DFT results

Task: estimate the r2SCAN+U result for EuLi₂S₄Si in I-42m, No. 121.
Answer: paramagnetic Curie temperature θ_p -5.1 K

Task: estimate the DFT-r2SCAN result for HfInMn₄ in F-43m, No. 216.
Answer: paramagnetic Curie temperature θ_p -1000 K

Q: What does r2SCAN+U give for CaEu₄F₁₀ in Immm, No. 71?
A: The paramagnetic Curie temperature θ_p is -0.067 K.

Task: estimate the DFT-r2SCAN result for GaInLa₆ in P4/mmm, No. 123.
Answer: paramagnetic Curie temperature θ_p 59 K, total magnon bandwidth W_mag 231 meV, D_sw 654 meV Å² and exchange stiffness parameter 1.5 pJ/m

Q: What does r2SCAN+U give for Eu3Al2Ge4 in C2/m?
A: The paramagnetic Curie temperature θ_p is 1.8 K.

Q: What does r2SCAN+U give for Eu₂GeS₄ in P2₁/m, No. 11?
A: The paramagnetic Curie temperature θ_p is 0.77 K.

Q: What does DFT-r2SCAN give for CrMn₅O₈ in C2/m, No. 12?
A: The paramagnetic Curie temperature θ_p is -311 K.

Q: What does DFT-r2SCAN give for Ir₂TaV in P4/mmm, No. 123?
A: The paramagnetic Curie temperature θ_p is -346 K.